DFT results

compound & system & method & remark & result \\
\hline
Nb single atom on a free-standing 1H-MoSe$_{2}$ monolayer with a single O-for-Se substitution in the top Se layer & at the transition state for crossing the sheet & r²SCAN+rVV10 & the highest hop lies on one face, not in the crossing & deformation energy of the sheet 3.06 eV \\
one Re atom on suspended single-layer 1T-TiS$_{2}$ with a closest-spaced pair of V_S, one per face & at the transition state for crossing the sheet & r²SCAN+rVV10 & - & deformation energy of the sheet 2.79 eV \\
single He atom on free-standing 1H-MoSe$_{2}$ (monolayer), O_Se substitutional defect on the upper face & at the top of the permeation barrier & r²SCAN+rVV10 & - & deformation energy of the sheet 1.04 eV; net spin moment 0.00 μB; size of the largest atomic moment that opposes the main one (in its PAW sphere) 0.62 μB; size of the largest atomic moment (in its PAW sphere) 0.65 μB \\